Relaxed structures from a DFT study of these cases:
- solid Tb(thd)3(C7H10N2) (C7H10N2 has SMILES CN(C)c1ccncc1); molecular crystal
- gaseous Tb(thd)3(C7H10N2) (C7H10N2 has SMILES CN(C)c1ccncc1)

They can include metastable forms, forms that only their symmetry keeps from distorting, and reference structures, such as a clean host or a free molecule. Many lattices were held, and may come from another functional.

The crystal (TbC40H67N2O6), relaxed in rev-vdW-DF2 with the lattice free:
{"group": "P2_1", "cell": {"a": 10.807, "b": 18.767, "c": 10.86, "beta": 110.87}, "sites": [["C", "2a", 0.0084, 0.4692, 0.4741], ["C", "2a", 0.016, 0.811, 0.9062], ["C", "2a", 0.0292, 0.1216, 0.5274], ["C", "2a", 0.0583, 0.4044, 0.9616], ["C", "2a", 0.0629, 0.1944, 0.5386], ["C", "2a", 0.0837, 0.5935, 0.5711], ["C", "2a", 0.0896, 0.3664, 0.0942], ["C", "2a", 0.0914, 0.7757, 0.0235], ["C", "2a", 0.1027, 0.4223, 0.2012], ["C", "2a", 0.1078, 0.1162, 0.0408], ["C", "2a", 0.1166, 0.5135, 0.5753], ["C", "2a", 0.1366, 0.4863, 0.7147], ["C", "2a", 0.1462, 0.2651, 0.7444], ["C", "2a", 0.153, 0.1273, 0.2815], ["C", "2a", 0.1707, 0.6766, 0.2548], ["C", "2a", 0.1794, 0.719, 0.0305], ["C", "2a", 0.1898, 0.2208, 0.6473], ["C", "2a", 0.2217, 0.3258, 0.1289], ["C", "2a", 0.2478, 0.5065, 0.5501], ["C", "2a", 0.2487, 0.8938, 0.3769], ["C", "2a", 0.2516, 0.6815, 0.164], ["C", "2a", 0.265, 0.2695, 0.5837], ["C", "2a", 0.2811, 0.1604, 0.722], ["C", "2a", 0.2934, 0.6064, 0.1394], ["C", "2a", 0.3162, 0.9534, 0.0393], ["C", "2a", 0.3281, 0.1483, 0.1923], ["C", "2a", 0.331, 0.8802, 0.6242], ["C", "2a", 0.3658, 0.907, 0.506], ["C", "2a", 0.3703, 0.1621, 0.0851], ["C", "2a", 0.3704, 0.8913, 0.8642], ["C", "2a", 0.3767, 0.7263, 0.2332], ["C", "2a", 0.3854, 0.9148, 0.747], ["C", "2a", 0.4033, 0.9863, 0.5152], ["C", "2a", 0.4224, 0.1625, 0.3196], ["C", "2a", 0.4312, 0.9334, 0.9936], ["C", "2a", 0.454, 0.6886, 0.6683], ["C", "2a", 0.4722, 0.3835, 0.9043], ["C", "2a", 0.4863, 0.8628, 0.5058], ["C", "2a", 0.4945, 0.5006, 0.0193], ["C", "2a", 0.4957, 0.1891, 0.1082], ["H", "2a", 0.0061, 0.9849, 0.6277], ["H", "2a", 0.0097, 0.4526, 0.179], ["H", "2a", 0.0192, 0.0896, 0.0459], ["H", "2a", 0.035, 0.4122, 0.4846], ["H", "2a", 0.0388, 0.9313, 0.0693], ["H", "2a", 0.043, 0.4887, 0.7338], ["H", "2a", 0.0518, 0.1061, 0.2469], ["H", "2a", 0.0585, 0.3681, 0.8822], ["H", "2a", 0.0764, 0.791, 0.1138], ["H", "2a", 0.0769, 0.3073, 0.6913], ["H", "2a", 0.0775, 0.1684, 0.9921], ["H", "2a", 0.079, 0.6456, 0.2099], ["H", "2a", 0.0874, 0.9745, 0.5121], ["H", "2a", 0.0943, 0.0848, 0.5982], ["H", "2a", 0.0966, 0.2314, 0.7958], ["H", "2a", 0.1258, 0.3972, 0.2981], ["H", "2a", 0.1347, 0.4451, 0.971], ["H", "2a", 0.1445, 0.729, 0.2837], ["H", "2a", 0.1478, 0.083, 0.9802], ["H", "2a", 0.1495, 0.1828, 0.3146], ["H", "2a", 0.164, 0.9284, 0.3699], ["H", "2a", 0.1693, 0.4303, 0.7247], ["H", "2a", 0.1824, 0.4602, 0.2061], ["H", "2a", 0.1996, 0.3118, 0.5257], ["H", "2a", 0.2067, 0.5723, 0.0901], ["H", "2a", 0.2111, 0.5184, 0.7899], ["H", "2a", 0.2135, 0.095, 0.366], ["H", "2a", 0.2147, 0.8383, 0.371], ["H", "2a", 0.2176, 0.2862, 0.0527], ["H", "2a", 0.23, 0.6488, 0.3466], ["H", "2a", 0.2319, 0.1247, 0.7711], ["H", "2a", 0.2332, 0.29, 0.819], ["H", "2a", 0.237, 0.5259, 0.4508], ["H", "2a", 0.2426, 0.9861, 0.9636], ["H", "2a", 0.246, 0.2977, 0.2239], ["H", "2a", 0.2657, 0.9052, 0.0551], ["H", "2a", 0.2781, 0.4501, 0.5567], ["H", "2a", 0.2785, 0.9053, 0.2919], ["H", "2a", 0.3024, 0.2392, 0.5171], ["H", "2a", 0.3033, 0.3632, 0.1375], ["H", "2a", 0.3047, 0.1534, 0.9839], ["H", "2a", 0.3157, 0.1276, 0.6564], ["H", "2a", 0.3258, 0.0197, 0.5304], ["H", "2a", 0.3269, 0.5374, 0.6234], ["H", "2a", 0.3505, 0.294, 0.6606], ["H", "2a", 0.3513, 0.7807, 0.2537], ["H", "2a", 0.3519, 0.5813, 0.2342], ["H", "2a", 0.3531, 0.9846, 0.1314], ["H", "2a", 0.3534, 0.608, 0.0765], ["H", "2a", 0.3692, 0.1829, 0.7985], ["H", "2a", 0.3807, 0.6995, 0.5703], ["H", "2a", 0.3878, 0.3695, 0.9341], ["H", "2a", 0.3996, 0.1534, 0.4083], ["H", "2a", 0.4097, 0.4878, 0.0492], ["H", "2a", 0.4152, 0.0032, 0.4227], ["H", "2a", 0.4274, 0.3719, 0.4035], ["H", "2a", 0.4327, 0.4102, 0.8075], ["H", "2a", 0.4368, 0.7011, 0.3275], ["H", "2a", 0.4379, 0.73, 0.1714], ["H", "2a", 0.4407, 0.0384, 0.9084], ["H", "2a", 0.4437, 0.9625, 0.7519], ["H", "2a", 0.4555, 0.5283, 0.9236], ["H", "2a", 0.4637, 0.8055, 0.4982], ["H", "2a", 0.4715, 0.7007, 0.9741], ["H", "2a", 0.4771, 0.8343, 0.1055], ["H", "2a", 0.4864, 0.3783, 0.5792], ["H", "2a", 0.4978, 0.9973, 0.5958], ["N", "2a", 0.2038, 0.1239, 0.1738], ["N", "2a", 0.4156, 0.703, 0.771], ["O", "2a", 0.0076, 0.743, 0.5368], ["O", "2a", 0.0234, 0.7968, 0.7935], ["O", "2a", 0.165, 0.6311, 0.6628], ["O", "2a", 0.2087, 0.6972, 0.9325], ["O", "2a", 0.257, 0.8248, 0.6041], ["O", "2a", 0.3065, 0.8353, 0.8725], ["Tb", "2a", 0.1854, 0.7482, 0.7305]]}

A free molecule (40 C, 67 H, 2 N, 6 O and 1 Tb atoms), relaxed in rev-vdW-DF2:
116
pbc="F F F"
H 3.188 1.665 3.5
H 3.269 -2.667 3.057
H -2.527 -4.511 -0.776
H 3.804 1.782 -1.858
H -3.463 3.405 0.255
H 1.384 1.689 1.828
H 1.457 -2.424 1.416
H 4.181 1.186 5.509
H 5.409 1.289 4.213
H 5.744 0.355 5.695
H 5.48 -2.355 3.824
H 4.268 -2.573 5.121
H 5.8 -1.733 5.463
H -2.005 -5.592 -2.709
H -2.791 -5.181 -4.25
H -3.6 -4.786 -2.718
H 0.08 -4.31 -3.49
H -0.075 -2.616 -4.027
H -0.756 -3.94 -5.023
H -3.802 -2.35 -3.471
H -3.017 -2.79 -5.013
H -2.35 -1.464 -4.009
H -0.448 -3.22 3.009
H -1.285 -4.649 3.685
H -0.262 -4.821 2.233
H -2.646 -1.962 2.854
H -3.48 -3.378 3.569
H -4.046 -2.69 2.022
H -3.237 -5.65 2.504
H -2.278 -5.883 1.024
H -3.833 -5.005 0.959
H 1.012 4.064 -2.948
H 1.024 5.482 -1.862
H -0.038 4.084 -1.504
H 4.263 3.787 -1.003
H 3.569 3.898 -2.646
H 3.499 5.296 -1.549
H 2.718 3.778 1.041
H 0.946 3.906 0.81
H 2.001 5.308 0.467
H 4.519 -1.425 -0.144
H 4.961 -2.638 -1.38
H 3.274 -2.528 -0.792
H 5.537 0.372 -1.674
H 4.947 0.555 -3.35
H 5.894 -0.877 -2.888
H 3.112 -1.005 -4.237
H 2.424 -2.259 -3.171
H 4.108 -2.409 -3.764
H -2.964 4.667 2.071
H -3.556 4.223 3.688
H -4.403 3.621 2.246
H -4.149 1.219 3.09
H -3.359 1.864 4.555
H -2.54 0.614 3.568
H -0.645 3.772 2.759
H -0.502 2.107 3.396
H -1.324 3.37 4.36
H -1.93 1.876 -3.705
H -1.803 3.584 -3.208
H -3.052 3.095 -4.385
H -5.225 1.205 -1.969
H -3.958 0.486 -3.001
H -5.051 1.74 -3.664
H -5.047 3.648 -1.255
H -4.791 4.15 -2.941
H -3.607 4.612 -1.696
O -1.038 -1.755 -1.861
O -1.062 -2.026 0.866
O 0.711 1.832 -0.661
O 1.621 -0.67 -1.388
O -1.427 1.005 1.308
O -2.009 0.925 -1.396
C 2.848 0.721 3.075
C 2.893 -1.671 2.83
C -1.998 -3.57 -0.676
C 2.859 1.349 -1.55
C -2.822 2.538 0.143
C 3.422 -0.516 3.458
C 1.833 0.742 2.134
C 1.875 -1.537 1.902
C -1.629 -2.886 -1.855
C -1.716 -3.102 0.62
C 1.852 2.221 -1.085
C 2.701 -0.046 -1.672
C -2.215 2.012 1.303
C -2.716 1.96 -1.136
N 4.43 -0.592 4.379
N 1.335 -0.359 1.539
C 4.964 0.622 4.974
C 5.02 -1.878 4.708
C -2.62 -4.834 -3.218
C -0.585 -3.589 -3.993
C -2.83 -2.452 -3.98
C -0.97 -4.153 2.752
C -3.151 -2.911 2.626
C -2.927 -5.173 1.561
C 0.945 4.383 -1.895
C 3.43 4.198 -1.596
C 1.924 4.21 0.409
C 4.17 -1.945 -1.052
C 5.125 -0.169 -2.54
C 3.339 -1.701 -3.413
C -3.409 3.851 2.662
C -3.18 1.507 3.528
C -1.158 2.987 3.34
C -2.508 2.783 -3.479
C -4.496 1.416 -2.769
C -4.278 3.804 -2.029
C -1.929 -3.467 -3.249
C -2.199 -3.86 1.871
C 2.069 3.748 -1.054
C 3.851 -0.939 -2.176
C -2.505 2.614 2.693
C -3.507 2.517 -2.335
Tb -0.356 -0.203 -0.334

A free molecule (40 C, 67 H, 2 N, 6 O and 1 Tb atoms), relaxed in rev-vdW-DF2:
116
pbc="F F F"
H 5.012 -1.157 -0.66
H 2.229 -4.095 -2.265
H -3.368 1.131 -3.985
H 3.132 2.703 2.232
H -2.475 -1.824 3.334
H 3.087 0.314 -0.298
H 0.434 -2.468 -1.824
H 6.258 -3.185 -0.203
H 6.543 -2.36 -1.764
H 6.897 -4.094 -1.6
H 4.07 -4.962 -3.204
H 3.989 -5.58 -1.529
H 5.552 -5.511 -2.388
H -3.708 3.319 -4.501
H -4.772 4.351 -3.519
H -4.981 2.586 -3.482
H -1.673 4.442 -3.396
H -1.558 4.493 -1.615
H -2.799 5.466 -2.462
H -3.356 3.417 -0.175
H -4.772 2.64 -0.934
H -4.591 4.415 -1.008
H -0.014 -1.811 -4.251
H -0.913 -2.385 -5.688
H -0.486 -0.66 -5.527
H -2.683 -3.42 -4.206
H -3.534 -2.435 -2.983
H -1.823 -2.86 -2.737
H -3.327 -1.78 -5.995
H -2.945 -0.05 -5.855
H -4.196 -0.781 -4.81
H 0.717 1.028 4.76
H 1.557 -0.427 5.36
H 0.469 -0.537 3.938
H 4.303 1.486 3.647
H 2.946 2.272 4.505
H 3.721 0.824 5.19
H 2.412 -1.607 2.628
H 3.46 -1.446 4.072
H 3.978 -0.759 2.507
H 3.894 4.407 -1.935
H 2.802 3.007 -2.159
H 4.296 2.835 -1.194
H 4.493 4 1.065
H 3.12 4.941 1.715
H 4.038 5.547 0.317
H 0.975 5.206 0.31
H 0.86 4.405 -1.278
H 1.967 5.795 -1.053
H -1.533 -3.713 3.916
H -1.746 -5.274 3.096
H -3.01 -4.029 2.961
H -1.575 -5.499 0.62
H -1.268 -4.062 -0.403
H -2.846 -4.265 0.4
H 0.824 -3.531 0.981
H 0.5 -4.984 1.977
H 0.702 -3.39 2.757
H -2.157 2.675 2.747
H -1.476 1.856 4.177
H -3.027 2.73 4.311
H -5.068 0.307 2.278
H -4.273 1.773 1.639
H -5.118 1.826 3.216
H -4.132 -0.847 4.347
H -4.088 0.688 5.239
H -2.604 -0.281 5.082
O -1.6 1.984 -1.313
O -1.006 -0.498 -2.316
O 0.951 0.275 1.647
O 1.196 2.086 -0.391
O -0.921 -1.721 0.404
O -1.925 0.705 1.26
C 4.023 -1.506 -0.95
C 2.486 -3.128 -1.836
C -2.632 0.989 -3.202
C 2.391 2.16 1.657
C -2.085 -1.348 2.441
C 3.824 -2.789 -1.519
C 2.937 -0.672 -0.745
C 1.471 -2.219 -1.591
C -2.44 2.035 -2.274
C -1.904 -0.214 -3.187
C 1.861 0.968 2.207
C 2.038 2.658 0.39
C -1.415 -2.156 1.501
C -2.335 0.027 2.267
N 4.863 -3.649 -1.744
N 1.666 -0.998 -1.053
C 6.203 -3.301 -1.301
C 4.599 -4.991 -2.238
C -4.231 3.391 -3.535
C -2.257 4.507 -2.463
C -4.041 3.46 -1.034
C -0.805 -1.556 -4.97
C -2.57 -2.584 -3.496
C -3.215 -0.949 -5.281
C 1.212 0.092 4.451
C 3.4 1.301 4.25
C 3.107 -0.94 3.158
C 3.466 3.517 -1.447
C 3.637 4.637 0.791
C 1.55 4.893 -0.576
C -1.921 -4.19 3.003
C -1.76 -4.418 0.513
C 0.296 -3.906 1.871
C -2.412 2.101 3.648
C -4.492 1.205 2.555
C -3.516 0.041 4.554
C -3.255 3.339 -2.355
C -2.143 -1.307 -4.246
C 2.407 0.386 3.526
C 2.687 3.931 -0.182
C -1.222 -3.666 1.744
C -3.184 0.82 3.277
Tb -0.322 0.383 -0.306
